First-principles data

1. orthorhombic NaB3O5 (No. 33): r2SCAN+rVV10 bulk modulus B0 80 GPa
2. orthorhombic ordered Ga0.2Al0.8As (No. 36): r2SCAN+rVV10 bulk modulus B0 77 GPa
3. garnet-type Cd3Sc2Ge3O12: r2SCAN meta-GGA bulk modulus B0 137 GPa
4. orthorhombic CdAl2O4 (No. 62): r2SCAN meta-GGA bulk modulus B0 219 GPa
5. triclinic CuSc23Se24S24 (No. 1): r2SCAN meta-GGA bulk modulus B0 54 GPa
6. trigonal CuGe3SbTe (No. 156): r2SCAN+rVV10 bulk modulus B0 62 GPa
7. hexagonal K2S (No. 189): r2SCAN+rVV10 bulk modulus B0 24 GPa
8. TlTaO3 (Pm-3m): DFT (PBEsol) bulk modulus B0 206 GPa
9. MgZn5Ti12O30 (Pm): r2SCAN meta-GGA bulk modulus B0 187 GPa
10. trigonal Sn7H (No. 164): r2SCAN+rVV10 bulk modulus B0 36 GPa
11. tetragonal CsCo8Ni12N4 (No. 123): r2SCAN meta-GGA bulk modulus B0 62 GPa
12. trigonal KB5C (No. 144): r2SCAN+rVV10 bulk modulus B0 158 GPa
13. cubic Cd3Al2F12 (No. 230): r2SCAN+rVV10 bulk modulus B0 79 GPa
14. cubic LiBaZnInF6 (No. 216): r2SCAN meta-GGA bulk modulus B0 70 GPa
15. rhombohedral MnRh2GaAl3 (No. 160): r2SCAN meta-GGA bulk modulus B0 151 GPa
16. rhombohedral NaBi4S7 (No. 166): r2SCAN+rVV10 bulk modulus B0 35 GPa
17. hexagonal IrSb (No. 194): r2SCAN meta-GGA bulk modulus B0 178 GPa
18. Ni16MnSi7O32 (P-42m): r2SCAN+U bulk modulus B0 220 GPa
19. Y6AuTe5 (P-3m1): r2SCAN+D4 bulk modulus B0 66 GPa
20. monoclinic V2Mo3O14 (No. 11): r2SCAN meta-GGA bulk modulus B0 90 GPa
21. triclinic GdAg8CuHg14Ga8S32 (No. 1): r2SCAN meta-GGA bulk modulus B0 61 GPa
22. orthorhombic Y4Ga3Te (No. 63): r2SCAN meta-GGA bulk modulus B0 69 GPa
23. hexagonal Ba3NTe (No. 194): r2SCAN meta-GGA bulk modulus B0 27 GPa
24. pyrochlore WO3: r2SCAN meta-GGA bulk modulus B0 137 GPa; vs experiment: WO3 (P21/c): bulk modulus = 27 GPa
25. monoclinic BeB12H12 (No. 15): r2SCAN meta-GGA bulk modulus B0 11 GPa
26. half-Heusler TiIrSb (F-43m): r2SCAN meta-GGA bulk modulus B0 172 GPa
27. stannite Ag2CdGeSe4: DFT (PBEsol) bulk modulus B0 55 GPa
28. monoclinic K2Cd3Te4 (No. 15): r2SCAN+rVV10 bulk modulus B0 21 GPa
29. SrY2O4 (Pnma): r2SCAN meta-GGA bulk modulus B0 121 GPa
30. monoclinic FeSbO3 (No. 14): r2SCAN+U bulk modulus B0 52 GPa
31. orthorhombic NaGa5S8 (No. 36): r2SCAN+rVV10 bulk modulus B0 39 GPa
32. cubic FeNi24Ga7 (No. 221): r2SCAN meta-GGA bulk modulus B0 204 GPa